crystal	symmetry	case	theory	remark	result	lab value
orthorhombic Ag2 Br2 Hg1 O1	Cmc2_1, #36	-	r2SCAN+rVV10	-	calculated density 6.93 g/cc; energy above the convex hull of competing phases 53 meV atom⁻¹; E_coh 2.54 eV atom⁻¹	-
hexagonal Mg2 Ni1 Si1	P6_3/mmc, #194	-	r2SCAN	-	calculated density 3.49 g/cc; energy above the convex hull of competing phases 175 meV atom⁻¹; E_coh 3.35 eV atom⁻¹; total DOS at the Fermi energy 0.34 per eV per atom	-
LaTeF	P63/mmc	-	an optimally tuned hybrid (PBE-based, with a spin-orbit correction)	-	calculated smallest vertical gap minus fundamental gap at the optimally tuned hybrid level 0.00 eV	-
delta-AuSn(10-10)	P6_3/mmc, #194	-	PBE	-	surface energy σ 0.5 J/m²	-
HfO2: monoclinic HfO2 with 1 Al and 1 N added, and 1 Hf and 2 O removed, in charge state −2, structure 0b7e28	-	-	r2SCAN	-	E − E_start -0.30 eV	-
cubic Ag2 La1 Lu1	Fm-3m, #225	-	r2SCAN	-	volume per atom 25 Å3/atom	-
tetragonal Ag5 Cd1 Eu1	I-4m2, #119	-	r2SCAN	-	calculated density 9.31 g/cc; energy above the convex hull of competing phases -2 meV atom⁻¹; E_coh 2.70 eV atom⁻¹; total DOS at the Fermi energy 0.48 per eV per atom	-
YOBr	P4/nmm	(001) surface	band alignment in G0W0 (on r2SCAN's bands)	-	G0W0 ionization potential 8.90 eV; EA (G0W0, most stable surface) 2.12 eV	-
rhombohedral F1 Ge1 N1(11-23)	R-3m, #166	-	r2SCAN+D4	-	surface energy σ 0.1 J/m²	-
3C-BN voltage-blocking layer 20 µm thick with a dopant concentration of 4·10¹⁵ cm⁻³	-	-	PBEsol	-	energy of formation from the binary constituents 0.0 meV atom⁻¹	-
monoclinic Cr1 Mo1 O6	Pm, #6	-	r2SCAN+U	-	calculated density 3.37 g/cc; energy above the convex hull of competing phases 73 meV atom⁻¹	-
monoclinic ordered BSe0.5S0.5	P2/m, #10	-	HSE06	-	calculated direct band gap 3.01 eV	-
TbNi2GeP	I4mm	interstitial H	r2SCAN	4f moments left out	binding energy E_b of one inserted H atom -0.51 eV; partial atomic volume of a single added H atom 2.7 Å³; H-induced change in net cell magnetic moment (one atom added) 0.00 μB	-
orthorhombic Au2 La1 Th1(001)	Amm2, #38	-	r2SCAN	-	surface energy σ 0.9 J/m²	-
Zr3Al5Sn2	Cmmm	-	r2SCAN	-	calculated energy band gap 0.0 eV	-
germanium (111) surface strained by +0.7% with antimony on two-thirds of its sites and phosphorus on the rest	-	-	VASP (PBE)	-	grafting energy (ΔE_graft) -0.180 eV per site	-
monoclinic Ni4 Sb3 Te3	Pm, #6	-	r2SCAN	-	total magnetic moment per atom 0.0 μ_B/atom	-
Si, doped with 10^17.1 cm⁻³ B, grown at 1200 °C	-	-	VASP (PBEsol with hybrid band edges)	in holes, at the solubility limit	log₁₀(doping limit/cm⁻³) 19.95	-
Li3YSb2	P-3m1	-	HSE06	-	calculated energy band gap 0.1 eV	-
trigonal In1 Te3	P-3m1, #164	-	rev-vdW-DF2	-	volume per atom 36 Å3/atom	-
Cu Σ5(310) with Ni and Zr	-	-	VASP (PBEsol)	-	ideal work of adhesion 3.91 J/m²; mean solute segregation energy -1.11 eV per solute; embrittlement energy -0.655 eV per solute	-
rhombohedral aluminum carbide	-	-	r2SCAN+rVV10	-	calculated density 2.99 g/cc; energy above the convex hull of competing phases -225 meV atom⁻¹; E_coh 5.67 eV atom⁻¹	density = 2.95 g/cm³ (D71)
IrF3	R-3c	-	HSE06	-	calculated direct band gap 3.45 eV	-
antiperovskite Sc3InB	Pm-3m, #221	-	r2SCAN+rVV10	-	calculated density 4.25 g/cc; energy above the convex hull of competing phases 87 meV atom⁻¹; E_coh 4.81 eV atom⁻¹; total DOS at the Fermi energy 0.83 per eV per atom	-
cubic FeTe2 (iron ditelluride)	Pa-3, #205	-	r2SCAN+rVV10	-	largest atomic magnetic moment 3.00 μB; J_s 0.00 T; modulus of the electron spin polarization P(E_F) 0.0 %; energetic preference for ferromagnetism over the lowest-lying alternative ordering -31 meV per magnetic atom	-
ZnTe, doped with 10^17.9 cm⁻³ P, grown at 700 °C with anion share 0.3	-	-	HSE (33% exact exchange) with Kumagai-Oba correction	-	acceptor ionisation energy 0.0447 eV	-
tetragonal Cs2 P5 Rh3 Ru3(001)	I-4m2, #119	-	r2SCAN+rVV10	-	surface energy σ 0.5 J/m²	-
orthorhombic Cu4 La1 Y1	Immm, #71	-	r2SCAN	-	total magnetic moment per atom 0.0 μ_B/atom	-
orthorhombic Ca1 H3 Li1	Pnma, #62	-	r2SCAN	-	ΔH_f -0.6 eV atom⁻¹	-
crystal of MoS2 grown at anion share 0.3 and a temperature of 400 °C, with niobium doping of 10^20.5 per cm³	-	-	our DFT code (r2SCAN)	-	log₁₀ of the free-hole density n_h in cm⁻³ 20.50; chemical-potential supersaturation 0.333 eV	-
TaC gate on 2.5-nm-thick HfO2 and 0.5-nm-thick SiO2 with a capping plane containing 1 Al and an oxygen plane containing 3 N	-	-	PBE	-	ideal work of adhesion 7.23 J/m²	-
Ge in the Si(001) surface at a strain of −1% and I chemical potential Δμ = −0.2 eV	-	-	our DFT code (LDA)	-	surface free energy 0.361 J/m²; average of the surface stress -0.0560 N/m; phase-boundary distance 0.94 eV; ΔE_seg -0.0302 eV	-